Computed values

With r2SCAN with spin–orbit coupling + Boltzmann transport with a constant relaxation time, we obtain for RhSe2 in Pnma (relaxed using the r2SCAN functional, b the shortest axis and a the longest) (remark: the same calculation in r2SCAN missed its lab check on Hall coefficients for a constant mean free path; it has a gap, or nearly one, in some functional, so may be no metal) a weak-field ordinary Hall coefficient at 295 K with the magnetic field along the a axis of -47.0 ×10⁻¹⁰ m³/C, an ordinary low-field Hall coefficient R_H for B ∥ b at 295 K (negative for electrons) of -113 ×10⁻¹⁰ m³/C, an ordinary Hall resistivity per unit field ρ_H/B at 295 K for weak B along c (negative for electron-like conduction) of -78.4 ×10⁻¹⁰ m³/C and an ordinary ⟨R_H⟩ (295 K, B → 0, orientation average) of -79.5 ×10⁻¹⁰ m³/C.

With r2SCAN with spin–orbit coupling + Boltzmann transport with a constant relaxation time, we obtain for CsCl-type IrGa in Pm-3m (r2SCAN lattice parameters and atomic positions) (remark: the same calculation in r2SCAN missed its lab check on Hall coefficients for a constant mean free path; the mean Hall coefficient's sign depends on the scattering that is assumed) a low-field ordinary Hall constant at 295 K (positive if hole-like) of 1.32 ×10⁻¹⁰ m³/C.

Calculations on Pd2Al in Pnma (r2SCAN-relaxed structure, b < a < c) with LAK + Boltzmann transport with a constant relaxation time (remark: the same calculation in r2SCAN missed its lab check on Hall coefficients for a constant mean free path; the mean Hall coefficient's sign depends on the scattering that is assumed) yield a weak-field ordinary Hall coefficient at 295 K with the magnetic field along the a axis of 1.78 ×10⁻¹⁰ m³/C, an ordinary low-field Hall coefficient R_H for B ∥ b at 295 K (negative for electrons) of -0.510 ×10⁻¹⁰ m³/C, an ordinary Hall resistivity per unit field ρ_H/B at 295 K for weak B along c (negative for electron-like conduction) of 1.81 ×10⁻¹⁰ m³/C and an ordinary ⟨R_H⟩ (295 K, B → 0, orientation average) of 1.02 ×10⁻¹⁰ m³/C.

Calculations on Y2Zn17 in R-3m (r2SCAN lattice parameters and atomic positions) with r2SCAN with spin–orbit coupling + Boltzmann transport with a constant mean free path (remark: the same calculation in r2SCAN missed its lab check; the mean Hall coefficient's sign depends on the scattering that is assumed; may not be converged) yield a weak-field ordinary Hall coefficient at 295 K with the magnetic field along the a axis of 0.655 ×10⁻¹⁰ m³/C, an ordinary Hall resistivity per unit field ρ_H/B at 295 K for weak B along c (negative for electron-like conduction) of 2.21 ×10⁻¹⁰ m³/C and an ordinary ⟨R_H⟩ (295 K, B → 0, orientation average) of 1.17 ×10⁻¹⁰ m³/C.

With PBEsol + Boltzmann transport with a constant mean free path, we obtain for CaHgSn in P6_3mc (r2SCAN lattice parameters and atomic positions) (remark: the same calculation in r2SCAN missed its lab check; a component's sign depends on the scattering that is assumed; so anisotropic that a polycrystal's value can lie far from the mean) a weak-field ordinary Hall coefficient at 295 K with the magnetic field along the a axis of -39.3 ×10⁻¹⁰ m³/C, an ordinary Hall resistivity per unit field ρ_H/B at 295 K for weak B along c (negative for electron-like conduction) of -32.9 ×10⁻¹⁰ m³/C and an ordinary ⟨R_H⟩ (295 K, B → 0, orientation average) of -37.2 ×10⁻¹⁰ m³/C.

With r2SCAN with spin–orbit coupling + Boltzmann transport with a constant mean free path, we obtain for La3Ni4Si4 in Immm (r2SCAN-optimized geometry with lattice parameters a < b < c) (remark: the same calculation in r2SCAN missed its lab check; a component's sign depends on the scattering that is assumed) a weak-field ordinary Hall coefficient at 295 K with the magnetic field along the a axis of 1.31 ×10⁻¹⁰ m³/C, an ordinary low-field Hall coefficient R_H for B ∥ b at 295 K (negative for electrons) of 3.44 ×10⁻¹⁰ m³/C, an ordinary Hall resistivity per unit field ρ_H/B at 295 K for weak B along c (negative for electron-like conduction) of 0.131 ×10⁻¹⁰ m³/C and an ordinary ⟨R_H⟩ (295 K, B → 0, orientation average) of 1.62 ×10⁻¹⁰ m³/C.

With r2SCAN + Boltzmann transport with a constant relaxation time, we obtain for Ba2N in R-3m (r2SCAN lattice parameters and atomic positions) (remark: this method missed its lab check on Hall coefficients for a constant mean free path; without dispersion, so weakly bound layers or chains may lie too far apart; so anisotropic that a polycrystal's value can lie far from the mean) a weak-field ordinary Hall coefficient at 295 K with the magnetic field along the a axis of -11.7 ×10⁻¹⁰ m³/C, an ordinary Hall resistivity per unit field ρ_H/B at 295 K for weak B along c (negative for electron-like conduction) of -5.86 ×10⁻¹⁰ m³/C and an ordinary ⟨R_H⟩ (295 K, B → 0, orientation average) of -9.72 ×10⁻¹⁰ m³/C.

With PBEsol + Boltzmann transport with a constant mean free path, we obtain for Li2La2Ge3 in Cmcm (structure optimized with r2SCAN, axes chosen so that b > c > a) (remark: the same calculation in r2SCAN missed its lab check; a component's sign depends on the scattering that is assumed; so anisotropic that a polycrystal's value can lie far from the mean) a weak-field ordinary Hall coefficient at 295 K with the magnetic field along the a axis of -9.65 ×10⁻¹⁰ m³/C, an ordinary low-field Hall coefficient R_H for B ∥ b at 295 K (negative for electrons) of 1.26 ×10⁻¹⁰ m³/C, an ordinary Hall resistivity per unit field ρ_H/B at 295 K for weak B along c (negative for electron-like conduction) of 25.5 ×10⁻¹⁰ m³/C and an ordinary ⟨R_H⟩ (295 K, B → 0, orientation average) of 5.70 ×10⁻¹⁰ m³/C.

Calculations on TaRh2 in Pnma (r2SCAN structure, axes b < a < c) with HSE06 + Boltzmann transport with a constant mean free path (remark: the same calculation in r2SCAN missed its lab check) yield a weak-field ordinary Hall coefficient at 295 K with the magnetic field along the a axis of 2.30 ×10⁻¹⁰ m³/C, an ordinary low-field Hall coefficient R_H for B ∥ b at 295 K (negative for electrons) of 11.9 ×10⁻¹⁰ m³/C, an ordinary Hall resistivity per unit field ρ_H/B at 295 K for weak B along c (negative for electron-like conduction) of 12.4 ×10⁻¹⁰ m³/C and an ordinary ⟨R_H⟩ (295 K, B → 0, orientation average) of 8.87 ×10⁻¹⁰ m³/C.

Calculations on LuPtGe in Pnma (r2SCAN-relaxed structure, b < a < c) with r2SCAN + Boltzmann transport with a constant relaxation time (remark: this method missed its lab check on Hall coefficients for a constant mean free path; so anisotropic that a polycrystal's value can lie far from the mean) yield a weak-field ordinary Hall coefficient at 295 K with the magnetic field along the a axis of 7.27 ×10⁻¹⁰ m³/C, an ordinary low-field Hall coefficient R_H for B ∥ b at 295 K (negative for electrons) of 1.51 ×10⁻¹⁰ m³/C, an ordinary Hall resistivity per unit field ρ_H/B at 295 K for weak B along c (negative for electron-like conduction) of 3.50 ×10⁻¹⁰ m³/C and an ordinary ⟨R_H⟩ (295 K, B → 0, orientation average) of 4.09 ×10⁻¹⁰ m³/C.

With PBEsol + Boltzmann transport with electron-phonon scattering, we obtain for θ-TaN (remark: the same calculation in r2SCAN missed its lab check on Hall coefficients for a constant mean free path; its Fermi surface is small, so slight doping could change this greatly) a weak-field ordinary Hall coefficient at 295 K with the magnetic field along the a axis of 345 ×10⁻¹⁰ m³/C, an ordinary Hall resistivity per unit field ρ_H/B at 295 K for weak B along c (negative for electron-like conduction) of 301 ×10⁻¹⁰ m³/C, an ordinary ⟨R_H⟩ (295 K, B → 0, orientation average) of 330 ×10⁻¹⁰ m³/C and a 295 K Hall mobility calculated from directional means (phonon scattering only) of 1300 cm2/V·s.

With r2SCAN + Boltzmann transport with a constant relaxation time, we obtain for Cr3Si-type Nb3Si (r2SCAN lattice parameters and atomic positions) (remark: this method missed its lab check on Hall coefficients for a constant mean free path; the lattice has imaginary phonons at 295 K in one or more functionals) a low-field ordinary Hall constant at 295 K (positive if hole-like) of 1.04 ×10⁻¹⁰ m³/C.

With r2SCAN + Boltzmann transport with a constant relaxation time, we obtain for antiperovskite La3PbC (r2SCAN lattice parameters and atomic positions) (remark: this method missed its lab check on Hall coefficients for a constant mean free path) a low-field ordinary Hall constant at 295 K (positive if hole-like) of -7.51 ×10⁻¹⁰ m³/C.

Calculations on CaPb in P4/mmm (r2SCAN lattice parameters and atomic positions) with LAK + Boltzmann transport with a constant mean free path (remark: the same calculation in r2SCAN missed its lab check; the lattice has imaginary phonons at 295 K in one or more functionals; the mean Hall coefficient's sign depends on the scattering that is assumed; so anisotropic that a polycrystal's value can lie far from the mean) yield a weak-field ordinary Hall coefficient at 295 K with the magnetic field along the a axis of 2.64 ×10⁻¹⁰ m³/C, an ordinary Hall resistivity per unit field ρ_H/B at 295 K for weak B along c (negative for electron-like conduction) of -0.919 ×10⁻¹⁰ m³/C and an ordinary ⟨R_H⟩ (295 K, B → 0, orientation average) of 1.46 ×10⁻¹⁰ m³/C.

Calculations on ScAg4 in I4/m (r2SCAN lattice parameters and atomic positions) with r2SCAN with spin–orbit coupling + Boltzmann transport with a constant relaxation time (remark: the same calculation in r2SCAN missed its lab check on Hall coefficients for a constant mean free path; a component's sign depends on the scattering that is assumed) yield a weak-field ordinary Hall coefficient at 295 K with the magnetic field along the a axis of 0.891 ×10⁻¹⁰ m³/C, an ordinary Hall resistivity per unit field ρ_H/B at 295 K for weak B along c (negative for electron-like conduction) of -0.950 ×10⁻¹⁰ m³/C and an ordinary ⟨R_H⟩ (295 K, B → 0, orientation average) of 0.277 ×10⁻¹⁰ m³/C.

Calculations on C16 Zr2Ni in I4/mcm (r2SCAN lattice parameters and atomic positions) with r2SCAN with spin–orbit coupling + Boltzmann transport with a constant mean free path (remark: the same calculation in r2SCAN missed its lab check; the mean Hall coefficient's sign depends on the scattering that is assumed) yield a weak-field ordinary Hall coefficient at 295 K with the magnetic field along the a axis of 1.05 ×10⁻¹⁰ m³/C, an ordinary Hall resistivity per unit field ρ_H/B at 295 K for weak B along c (negative for electron-like conduction) of -1.37 ×10⁻¹⁰ m³/C and an ordinary ⟨R_H⟩ (295 K, B → 0, orientation average) of 0.241 ×10⁻¹⁰ m³/C.

With LAK + Boltzmann transport with a constant mean free path, we obtain for Bi2Ta3S6 in P6_3/mcm (r2SCAN lattice parameters and atomic positions) (remark: the same calculation in r2SCAN missed its lab check) a weak-field ordinary Hall coefficient at 295 K with the magnetic field along the a axis of 9.18 ×10⁻¹⁰ m³/C, an ordinary Hall resistivity per unit field ρ_H/B at 295 K for weak B along c (negative for electron-like conduction) of 27.2 ×10⁻¹⁰ m³/C and an ordinary ⟨R_H⟩ (295 K, B → 0, orientation average) of 15.2 ×10⁻¹⁰ m³/C.

With HSE06 + Boltzmann transport with a constant relaxation time, we obtain for Cu3P in P6_3cm (r2SCAN lattice parameters and atomic positions) (remark: the same calculation in r2SCAN missed its lab check on Hall coefficients for a constant mean free path; a component's sign depends on the scattering that is assumed) a weak-field ordinary Hall coefficient at 295 K with the magnetic field along the a axis of -18.4 ×10⁻¹⁰ m³/C, an ordinary Hall resistivity per unit field ρ_H/B at 295 K for weak B along c (negative for electron-like conduction) of 80.8 ×10⁻¹⁰ m³/C and an ordinary ⟨R_H⟩ (295 K, B → 0, orientation average) of 14.7 ×10⁻¹⁰ m³/C.

Calculations on Zr7P4 in C2/m (relaxed using the r2SCAN functional, b the shortest axis and a the longest) with r2SCAN with spin–orbit coupling + Boltzmann transport with a constant mean free path (remark: the same calculation in r2SCAN missed its lab check; the mean Hall coefficient's sign depends on the scattering that is assumed; so anisotropic that a polycrystal's value can lie far from the mean) yield an ordinary ⟨R_H⟩ (295 K, B → 0, orientation average) of -0.593 ×10⁻¹⁰ m³/C.

Calculations on Hf2CuSi4 in Cmcm (r2SCAN structure, axes c < a < b) with LAK + Boltzmann transport with a constant mean free path (remark: the same calculation in r2SCAN missed its lab check; a component's sign depends on the scattering that is assumed; so anisotropic that a polycrystal's value can lie far from the mean) yield a weak-field ordinary Hall coefficient at 295 K with the magnetic field along the a axis of 10.1 ×10⁻¹⁰ m³/C, an ordinary low-field Hall coefficient R_H for B ∥ b at 295 K (negative for electrons) of 0.132 ×10⁻¹⁰ m³/C, an ordinary Hall resistivity per unit field ρ_H/B at 295 K for weak B along c (negative for electron-like conduction) of 8.42 ×10⁻¹⁰ m³/C and an ordinary ⟨R_H⟩ (295 K, B → 0, orientation average) of 6.23 ×10⁻¹⁰ m³/C.

With LAK + Boltzmann transport with a constant mean free path, we obtain for Sc2AlSi2 in P4/mbm (r2SCAN lattice parameters and atomic positions) (remark: the same calculation in r2SCAN missed its lab check) a weak-field ordinary Hall coefficient at 295 K with the magnetic field along the a axis of 3.30 ×10⁻¹⁰ m³/C, an ordinary Hall resistivity per unit field ρ_H/B at 295 K for weak B along c (negative for electron-like conduction) of -6.90 ×10⁻¹⁰ m³/C and an ordinary ⟨R_H⟩ (295 K, B → 0, orientation average) of -0.100 ×10⁻¹⁰ m³/C.

With PBEsol + Boltzmann transport with electron-phonon scattering, we obtain for Zr2Ag in I4/mmm (remark: the same calculation in r2SCAN missed its lab check on Hall coefficients for a constant mean free path) a weak-field ordinary Hall coefficient at 295 K with the magnetic field along the a axis of 3.31 ×10⁻¹⁰ m³/C, an ordinary Hall resistivity per unit field ρ_H/B at 295 K for weak B along c (negative for electron-like conduction) of 0.529 ×10⁻¹⁰ m³/C, an ordinary ⟨R_H⟩ (295 K, B → 0, orientation average) of 2.39 ×10⁻¹⁰ m³/C and a 295 K Hall mobility calculated from directional means (phonon scattering only) of 8.9 cm2/V·s.

With r2SCAN + Boltzmann transport with electron-phonon scattering, we obtain for Nb3B4 in Immm (lattice parameters a < b < c) (remark: this method missed its lab check on Hall coefficients for a constant mean free path) a weak-field ordinary Hall coefficient at 295 K with the magnetic field along the a axis of -2.95 ×10⁻¹⁰ m³/C, an ordinary low-field Hall coefficient R_H for B ∥ b at 295 K (negative for electrons) of -0.131 ×10⁻¹⁰ m³/C, an ordinary Hall resistivity per unit field ρ_H/B at 295 K for weak B along c (negative for electron-like conduction) of -0.965 ×10⁻¹⁰ m³/C, an ordinary ⟨R_H⟩ (295 K, B → 0, orientation average) of -1.35 ×10⁻¹⁰ m³/C and a 295 K Hall mobility calculated from directional means (phonon scattering only) of 14 cm2/V·s.

Calculations on Zr5CSb3 in P6_3/mcm (r2SCAN lattice parameters and atomic positions) with LAK + Boltzmann transport with a constant mean free path (remark: the same calculation in r2SCAN missed its lab check) yield a weak-field ordinary Hall coefficient at 295 K with the magnetic field along the a axis of -5.79 ×10⁻¹⁰ m³/C, an ordinary Hall resistivity per unit field ρ_H/B at 295 K for weak B along c (negative for electron-like conduction) of -13.3 ×10⁻¹⁰ m³/C and an ordinary ⟨R_H⟩ (295 K, B → 0, orientation average) of -8.30 ×10⁻¹⁰ m³/C.